r²SCAN run on Ho(IO₃)₃ (#14) finished: E(VB) − E(VB−1) = 0.00 eV
r2SCAN+rVV10 run on potassium lithium bromide K₅LiBr₆ (#12) finished: E(VB) − E(VB−1) = 0.00 eV
r²SCAN run on CsGa3 (I-4m2) finished: E(VB) − E(VB−1) = 0.44 eV
r²SCAN run on Rb₂BrClF₈ (#71) finished: E(VB) − E(VB−1) = 0.49 eV
r2SCAN+rVV10 run on La2SeS2 (P-3m1) finished: E(VB) − E(VB−1) = 0.49 eV
r2SCAN+rVV10 run on LaAgTe2 (P-421m) finished: E(VB) − E(VB−1) = 0.19 eV
r2SCAN+rVV10 run on barium cerium selenide Ba₂Ce₃Se₈ (#12) finished: E(VB) − E(VB−1) = 0.01 eV
r²SCAN run on scandium indium tungsten oxide ScInWO₆ (#163) finished: E(VB) − E(VB−1) = 0.00 eV
r²SCAN run on Na2CuAs (Cmcm) finished: E(VB) − E(VB−1) = 0.11 eV
r²SCAN run on BaHgZnF6 (P312) finished: E(VB) − E(VB−1) = 0.00 eV
r2SCAN+rVV10 run on Li₂AgBr₂Cl (#36) finished: E(VB) − E(VB−1) = 0.00 eV
r²SCAN run on yttrium copper tin sulfide YCuSnS₃ (#63) finished: E(VB) − E(VB−1) = 0.07 eV
r²SCAN run on Li₃B₅O₈(OH)₂ (#92) finished: E(VB) − E(VB−1) = 0.00 eV
r²SCAN run on K2AuOH (P21/m) finished: E(VB) − E(VB−1) = 0.00 eV
r²SCAN run on cesium samarium molybdenum oxide CsSmMo₂O₈ (#164) finished: E(VB) − E(VB−1) = 0.00 eV
r2SCAN+rVV10 run on C24H22Br6N4O2Pt (P-1) finished: E(VB) − E(VB−1) = 0.00 eV